Calculated properties

r2SCAN on r2SCAN+rVV10 geometries gives a surface Mo atom (bonded to 10 Mo, and to 2 C and N of the adsorbate; 0.1 Å below the adsorbate-free surface's top heavy atom) beside intact adsorbed benzotriazole on uncovered (110) face of molybdenum (adsorption density 0.89 nm⁻²) a ground-state q_Bader(Mo) of 0.30 e and a Bader atomic charge q(Mo) in the core-hole final state, hole charge counted of -0.15 e.
DFT (LDA) gives the perovskite phase of PbTiO3 ((001) film at 0% biaxial strain, space group Amm2, pseudocubic axes a ≤ b, single domain at 0 K and fixed strain) (remark: the same calculation in r2SCAN+rVV10 missed its lab check; the cell is polar, so this may be a frozen ferroelectric's response) an out-of-plane ε_r between E = −1 and +1 MV/cm of 429, a P_ind normal to the film (E = 1 MV/cm) of 37.90 μC/cm2 and an out-of-plane W_st at 1 MV/cm of 13.00 J/cm³.
transition-state theory on RPBE with PBEsol's prefactor predicts that one Ir atom adsorbed on the Ti(0001) slab with an applied equibiaxial tensile strain of 3% (remark: not checked against measurements) has a hopping rate per path in the easiest direction at 25 °C of 5.8e+07 s⁻¹, a hopping rate per path in the easiest direction at 100 °C of 4.9e+08 s⁻¹, a hopping rate per path in the easiest direction at 250 °C of 5.6e+09 s⁻¹ and a hopping rate per path in the easiest direction at 400 °C of 2.2e+10 s⁻¹.
DFT-r2SCAN gives a Ga atom (bonded to 4 O; 3.83 Å from the defect) at interstitial H (charge -1; as a hydroxyl; nearest metals Zn at 2.5 Å, Zn at 2.6 Å, In at 2.6 Å, In at 2.8 Å and Ga at 2.9 Å) in amorphous InGaZnO4 (remark: such values missed their lab check; a learned potential made the glass; metals trap two of the electrons, and in HSE06 such forms are almost never as stable as charge +1; includes a lasting rearrangement of the glass) a nuclear quadrupole coupling constant C_Q of ⁷¹Ga of -16.7 MHz and an EFG asymmetry parameter η of 0.78.